clean Ru(0001) surface, surface Ru atom (bonded to 9 Ru, and to W of the adsorbate; level with the adsorbate-free surface's top heavy atom) beside the adsorbed product of the step WF6 → WF5* + F*, coverage 0.99 per nm² / PBEsol ΔSCF on r2SCAN+rVV10 geometries (remark: its lab check passed, but had no case like this; the product may have lower forms) / Fermi-referenced Ru 3d5/2 XPS binding energy calibrated to a single measured peak: 279.79 eV / ΔBE(Ru 3d5/2) vs. the substrate peak: -0.20 eV
clean (110) surface of RuAl, surface Ru atom (bonded to 6 Al and 4 Ru, and to S of the adsorbate; 0.1 Å above the adsorbate-free surface's top heavy atom) beside reacted MeSH (split into CH3S (on Ru) and H (on Ru)), coverage 1.00 per nm² / r2SCAN ΔSCF on r2SCAN+rVV10 geometries (remark: its lab check passed, but had no case like this; its calibration, in a metal, may not carry over; other products may be lower) / Fermi-referenced Ru 3d5/2 XPS binding energy calibrated to a single measured peak: 279.00 eV